{"compound": "gas-phase dissociation RhCp(OH2) → RhCp + H2O", "method": "r²SCAN-D4//ωB97X-D3(BJ)", "remark": "not checked against measurements", "ΔE_diss(0 K) [eV]": 0.68}
{"compound": "Σ7 (321)[-111] symmetric tilt grain boundary in rock-salt TiC", "method": "r2SCAN", "radius of the largest sphere that contains no nucleus [Å]": 2.09}
{"compound": "gas-phase dissociation GeMe(OH)⁻ → Ge(OH)⁻ + CH3", "method": "ωB97M-V//ωB97X-D3(BJ)", "remark": "not checked against measurements", "ΔE_diss(0 K) [eV]": 2.48}
{"compound": "amorphous 3:1:2 indium-gallium-zinc oxide", "system": "O atom (neighbours Zn at 1.92 Å (which has 4 O), Zn at 1.92 Å (4 O), In at 2.13 Å (6 O); 2.59 Å from the defect) with the most spin in its sphere at interstitial H (charge 0; as H on metal; nearest metals Zn at 1.7 Å, Zn at 1.8 Å, Zn at 3.0 Å, In at 3.6 Å and In at 3.7 Å)", "method": "HSE06 on r²SCAN geometries", "remark": "a learned potential made the glass; the structure isn't a minimum in HSE06; this form is never the stable one in HSE06", "A_iso(¹⁷O) [MHz]": -24.0, "¹⁷O hyperfine tensor eigenvalue closest to zero [MHz]": 16.0, "¹⁷O hyperfine principal value (intermediate in magnitude) [MHz]": 17.0, "¹⁷O hyperfine coupling Azz (largest-magnitude principal value) [MHz]": -106}
{"compound": "the aqueous cleavage of the Si-Si bond of SiH2(OH)-SiH2SiH3 (a cluster model of silicon) by F⁻", "system": "3 further explicit waters, etchant at 1 mol/L, associative path", "method": "ωB97M-V/C-PCM//B3LYP-D4", "remark": "this method missed its lab check", "Gibbs free energy barrier at 25 °C (largest rise from the reactants or any preceding minimum) [kJ mol⁻¹]": 41.3, "log10(k_Eyring/s⁻¹) per bond at 25 °C with 1 mol/L etchant": 5.5}
{"compound": "LaRu₄B₄", "space_group": "P4₂/n", "system": "r²SCAN geometry", "method": "LAK + Boltzmann transport with a constant mean free path", "remark": "the same calculation in r2SCAN missed its lab check", "weak-field ordinary Hall coefficient at 295 K with the magnetic field along the a axis [×10⁻¹⁰ m³/C]": 6.30, "RH (ordinary, B → 0, B ∥ c, T = 295 K, negative if electron-like) [×10⁻¹⁰ m³/C]": 2.33, "directionally averaged low-field Hall coefficient R0 at T = 295 K [×10⁻¹⁰ m³/C]": 4.97}
{"compound": "amorphous 1:3:6 indium-gallium-zinc oxide", "system": "O atom (neighbours Zn at 1.97 Å (which has 4 O), Zn at 2.00 Å (4 O), In at 2.03 Å (5 O); 2.81 Å from the defect) at an O vacancy (charge 0; the missing O was bonded to 1 In, 2 Ga and 1 Zn; nearest metals Ga at 1.6 Å, Ga at 1.7 Å, Zn at 1.8 Å, In at 2.8 Å and Ga at 3.2 Å), broadening of 1 eV, energy axis shifted so the ZnO peak matches experiment", "method": "LAK with a full core hole on r²SCAN geometries", "remark": "such values missed their lab check; a learned potential made the glass", "O K-edge absorption threshold (taken at a cross-section of 0.25 Mb) [eV]": 530.56, "O K-edge XAS centroid (528–548 eV) [eV]": 538.62, "O K-edge XANES peak energy (peak 1 of 3) [eV]": 533.9, "O K-edge absorption peak energy (2nd of 3 peaks) [eV]": 538.2, "energy of the 3rd of 3 peaks in the O K-edge XAS spectrum [eV]": 540.6}
{"compound": "gaseous SiMe3(dmp)", "system": "name: (3-dimethylaminopropyl)trimethylsilane", "method": "ωB97M-V//ωB97X-D3(BJ)", "remark": "not checked against measurements", "ionization energy without geometry relaxation [eV]": 8.19, "adiabatic ionization energy (AIE) including structural rearrangement of the cation [eV]": 7.25}
{"compound": "amorphous InGaZnO₄ with a low mass density of 5.53 g cm⁻³", "system": "O atom (bonded to 2 In and 1 Zn; 3.96 Å from the defect) at interstitial H (charge -1; as H on metal; nearest metals Ga at 1.5 Å, Ga at 2.5 Å, Zn at 2.8 Å, Ga at 3.3 Å and Ga at 3.4 Å)", "method": "r2SCAN", "remark": "not checked against measurements; a learned potential made the glass; usually not the lowest form at this charge; includes a lasting rearrangement of the glass; without the cell's charged background, about 0.2 eV higher per unit of positive charge; with the core hole its sign may differ", "O 1s binding energy shift without final-state effects, relative to the O average in the defect-free film [eV]": -0.15, "initial-state chemical shift of the O 1s XPS binding energy from the same atom's defect-free value [eV]": 0.02}
{"compound": "m-zirconia", "system": "Be interstitial migration, path: the lowest for long-range travel along one line, charge +2", "method": "r2SCAN", "remark": "not checked against measurements", "lowest principal value of the migration dipole tensor, P_saddle − ⟨P_ground⟩ with the ground state averaged over its orientations (positive when it dilates the lattice) [eV]": -4.9, "middle eigenvalue of ΔP = P_saddle − ⟨P_ground state⟩, with ⟨ ⟩ the average over orientations (positive for lattice expansion) [eV]": 3.6, "maximum eigenvalue of the elastic dipole difference P_saddle − ⟨Pgs⟩, with ⟨ ⟩ the average over orientations (positive = expansive) [eV]": 9.9}
{"compound": "surface reaction CH₂C(CH₂)N(ads) → CH₂CN(ads) + CH₂(ads) on Ni/Si-terminated NiSi(111) with preadsorbed Si at a coverage of 13.0 nm⁻²", "system": "1.16 nm² surface supercell", "method": "rev-vdW-DF2", "remark": "the surface itself rearranges", "carbon–carbon distance in the transition structure (bond being broken) [Å]": 2.38, "absolute value of the transition-state imaginary frequency, frozen slab [cm⁻¹]": 213, "total net Bader charge of the adsorbed species in the TS geometry [e]": -3.17, "ZPE difference between transition state and initial state [eV]": -0.13}
{"compound": "V_O in amorphous In-Zn-O (In:Zn = 2:1 at. ratio)", "system": "site-averaged (3 sites), O site coordinated by 2 In + 1 Zn, EF = E_CBM, reference ½O₂", "method": "HSE06", "remark": "a learned potential made the glass; not checked against measurements", "formation energy in charge state +2 [eV]": 1.76}
{"compound": "α-quartz SiO2(0001) with 9.7 geminal silanols per nm²", "system": "etch step (*O)2SiCl2 + Cl2(g) → (*O)SiCl3 + *OCl (Cl2 breaking the Si-O back bond), 1.44 nm² cell", "method": "transition-state theory on HSE06-D3(BJ)//r²SCAN+rVV10", "remark": "r2SCAN+rVV10 missed its lab check on barriers; a lower path may exist", "log10 of the elementary-step rate per free surface site in s⁻¹ from the gas at p = 1 Torr and T = 25 °C": -43.3, "log10 of the elementary-step rate per free surface site in s⁻¹ from the gas at p = 1 Torr and T = 250 °C": -24.0, "log10 of the elementary-step rate per free surface site in s⁻¹ from the gas at p = 1 Torr and T = 600 °C": -13.5, "log₁₀ of the surface reaction rate constant k (s⁻¹) from the adsorbed state at 25 °C": -37.5, "log₁₀ of the surface reaction rate constant k (s⁻¹) from the adsorbed state at 250 °C": -16.6, "log₁₀ of the surface reaction rate constant k (s⁻¹) from the adsorbed state at 600 °C": -5.5}
{"compound": "gaseous BH2(SMe)", "system": "name: (methanethiolato)borane", "method": "ωB97M-V without VV10//ωB97X-D3(BJ)", "remark": "not checked against measurements", "electronic contribution to the mean static polarizability [Å3]": 7.57}
{"compound": "C11b MoSi₂ with P substituted on Mo sites at the (112)[11̄0] symmetric tilt grain boundary", "system": "one segregated atom for every 0.82 nm² of boundary", "method": "PBEsol", "remark": "not checked against measurements; the solute relaxes over 1 Å off that site", "energy of the solute at its most stable segregation site minus that on a substitutional site in bulk MoSi₂ [eV]": -2.42}
{"compound": "beta-silicon carbide", "system": "C vacancy paired with B incorporated on the C sublattice (V_C–B_C), ground-state configuration in each charge state", "method": "r2SCAN", "remark": "not checked against measurements", "lowest principal value of the elastic dipole tensor for q = -1, EF = E_VBM (positive = expansive) [eV]": -5.5, "intermediate principal component of the defect elastic dipole in charge state -1, Fermi energy at the valence-band maximum, positive for a defect that expands the host [eV]": -3.0, "maximum eigenvalue of the elastic dipole tensor Pij for q = -1 and EF = E_VBM (positive = expansive) [eV]": 20.7}
{"compound": "heterostructure of monolayer BN on polar monolayer CuInP₂Se₆", "system": "√7×√7/1×1 supercell, twist angle 19°, polar layer strained to match, its polarization pointing toward BN, which is on its Cu side", "method": "rev-vdW-DF2 with spin-orbit coupling", "remark": "not checked against measurements", "VBM energy difference ΔE_VBM (BN minus polar layer) [eV]": -0.432, "Ev of BN (vacuum level below the polar layer set to zero) [eV]": -6.492}
{"compound": "V adatom on the Si-terminated C40 VSi₂(101̄1) surface", "system": "outermost atoms shifted to the lowest-energy configuration found without enlarging the as-cut cell", "method": "PBEsol", "remark": "not checked against measurements; its lowest form is V on Si's site plus Si adatom; uses lower magnetic states in which it wasn't relaxed; this form of the face wouldn't be stable in equilibrium", "E_form^eff (T = 300 °C, vs. bulk crystal at exact stoichiometry) [eV]": 1.11}
{"compound": "bare Ru(0001)", "system": "band of the skeletal bend at Mo bonded to five F and three Ru (mixed with the skeletal bend at Ru bonded to F and 9 Ru; Ru-F stretch of F bonded to Mo and Ru; 5 modes per cell) at the reacting site after the step MoF6 → MoF5* + F*, 1.0 nm² cell", "method": "rev-vdW-DF2", "remark": "such values missed their lab check in r2SCAN+rVV10; the product may have lower forms", "intensity-weighted ⟨ν̃_harm⟩ [cm⁻¹]": 344}
{"compound": "InAs (F-43m) with Zn replacing 3.12% of the In atoms (5.6×10²⁰ cm⁻³)", "system": "periodic doping, neutral charge state, lattice vectors held at pristine r2SCAN+rVV10 values, SOC off", "method": "LAK on r²SCAN geometries", "remark": "not checked against measurements", "Fermi level position below the VBM in a rigid-band model of the undoped host with the same number of holes [eV]": 0.176, "rigid-band density of states at the Fermi level of the undoped host at the same hole concentration [per eV per cm³]": 4.9e+21}
{"compound": "clean W(110)", "system": "reaction HfCl4 → HfCl3* + Cl* at a full inhibitor layer of diethyl sulfide (bound by Et2S → C2H5S* + C2H5*; 2.7 per nm²), less one molecule per cell,, A = 1.48 nm², P = 10 Pa", "method": "transition-state theory on rev-vdW-DF2//r²SCAN+rVV10", "remark": "not checked against measurements; with estimated vibrations", "Arrhenius activation energy for reaction from the adsorbed state (250 °C) [eV]": 0.39, "base-10 logarithm of the unimolecular rate constant from the adsorbed state in s⁻¹ at 250 °C": 9.4, "log10(k_rev/s⁻¹) at 250 °C": 11.7, "base-10 logarithm of the per-site forward rate in s⁻¹ at 250 °C, assuming no reverse reaction": 4.1}
{"compound": "gaseous hydroxytrimethylsilane (SiMe3(OH))", "system": "Si atom (bonded to O and 3 C), isolated molecule", "method": "r²SCAN ΔSCF on r²SCAN+rVV10 geometries", "Si 2p3/2 binding energy (referenced to the vacuum level, calibrated to one measured line) [eV]": 106.47, "ΔEB(Si 2p3/2) relative to Si bound to 4 H in SiH₄(g) [eV]": -0.63, "initial-state contribution to the Si 2p3/2 core-level shift relative to Si bonded to 4 H in gas-phase SiH₄ [eV]": -0.29, "screening contribution to the Si 2p3/2 binding energy shift with respect to Si bound to 4 H atoms in gaseous SiH₄ [eV]": -0.34}
{"compound": "defect complex of Mg_Ga and H near the interface of amorphous Al₂O₃ on amorphous InGa₃Zn₂O₈", "system": "a-InGa₃Zn₂O₈ side of interface 1, d = 2.3 Å", "method": "r2SCAN", "remark": "one site in one model; shallow levels aren't counted", "q for E_VBM ≤ EF ≤ E_CBM in a-InGa₃Zn₂O₈ [e]": 0.00}
{"compound": "gas-phase ion-pair formation e⁻ + SbMe2(iPr) → SbMe(iPr)⁺ + CH3⁻ + e⁻", "method": "r²SCAN-D4//ωB97X-D3(BJ)", "remark": "not checked against measurements", "thermodynamic threshold (T = 0 K) [eV]": 9.70}
{"compound": "wurtzite AlN with 8.33% In on the cation sublattice, the In atoms occupying only every other basal plane", "system": "free of stress, Al₄₄In₄N₄₈ per cell, coherent 180° polarization switching through the hexagonal layered form", "method": "r²SCAN+rVV10", "remark": "this method missed its lab check; real films switch at far lower fields", "intrinsic coercive field from the maximum slope of the switching path, forward [MV/cm]": 35.3, "intrinsic coercive field from the maximum slope of the switching path, backward [MV/cm]": 35.3}
{"compound": "near-interfacial oxygen vacancy in the SiO₂/Si(110) system", "system": "0.6 Å deep in the a-SiO₂ layer measured from interface 2, bonded to 2 Si", "method": "HSE06", "remark": "one site in one model; shallow levels aren't counted", "q for all EF within the Si band gap [e]": 0.00}
{"compound": "SrPb₃", "space_group": "Pm3̄m", "system": "r²SCAN geometry", "method": "r²SCAN + Boltzmann transport with a constant mean free path", "remark": "this method missed its lab check; the lattice has imaginary phonons at 295 K in one or more functionals", "1/(e·abs(mean RH)) at 295 K [×10²² cm⁻³]": 0.215, "μH(295 K) per nm of mean free path [cm² V⁻¹ s⁻¹]": 11.5}
{"compound": "loss of F from Al(N(CH₃)₂)2F* to form Al(N(CH₃)₂)2* + F* on the RhAl(110) facet with a mixed aluminum–rhodium top layer", "method": "harmonic transition-state theory on r²SCAN+rVV10//rev-vdW-DF2", "remark": "the same calculation in rev-vdW-DF2 missed its lab check on barriers", "decadic logarithm of the forward rate coefficient in s⁻¹ at 200 °C": 3.8, "decadic logarithm of the forward rate coefficient in s⁻¹ at 300 °C": 5.6, "decadic logarithm of the forward rate coefficient in s⁻¹ at 400 °C": 6.8, "log10 kb (s⁻¹ per site, unit coverages) at 300 °C": 11.9, "log10 of the reaction probability per incident gas molecule at 300 °C": 0.0}
{"compound": "addition channel of the gas-phase WO₂Cl₂ + HI reaction leading to WO(OH)Cl₂I", "method": "r²SCAN-D4//ωB97X-D3(BJ)", "remark": "not checked against measurements", "enthalpy of reaction at 298 K [kJ mol⁻¹]": -31.6}
{"compound": "H ingress at the Si-terminated (011) face of PtSi", "system": "axes b < a < c, 1.3 H atoms/nm², from its most stable site up to 2.37 Å deep to that 2.37 to 4.73 Å deep", "method": "rev-vdW-DF2", "remark": "not checked against measurements; a host atom moved far off its site; a lower route may have been missed", "effective barrier for the overall process, ZPE not included [eV]": 0.75, "ZPE-corrected barrier minus uncorrected barrier [eV]": 0, "rate prefactor ν at 300 °C [s⁻¹]": 8.3e+12}
{"compound": "MeSO3H adsorbed on Si0.5Ge0.5(100)-(2×1), with one H on each dimer atom", "system": "adsorbed as the whole molecule, 0.82 per square nanometre", "method": "ωB97M-V//r²SCAN+rVV10", "remark": "not checked against measurements; one random arrangement of the alloy", "electronic adsorption energy ΔE_ads, exothermic negative [eV]": -0.50}
{"compound": "gas-phase reaction GeF4 → GeF3 + F", "method": "a collision-limit estimate on r²SCAN-D4//PBE0-D3(BJ)", "remark": "not checked against measurements", "log10 k∞ (s⁻¹), upper bound, 200 °C": -37.7, "log10 k∞ (s⁻¹), upper bound, 300 °C": -28.0, "log10 k∞ (s⁻¹), upper bound, 400 °C": -21.1}